DFT results

1. Si(111):H with one H per top Si, etch step (*Si)SiHF2 → *SiH + SiF2(g) (SiF2 leaving), 1.15 nm² surface cell: transition-state theory on ωB97M-V//r²SCAN+rVV10 with a CCSD(T) cluster correction (remark: r2SCAN+rVV10 missed its lab check on barriers) log10 of the rate constant for crossing the barrier (in s⁻¹) at 25 °C -27.6, log10 of the rate constant for crossing the barrier (in s⁻¹) at 250 °C -10.2, log10 of the rate constant for crossing the barrier (in s⁻¹) at 600 °C -0.9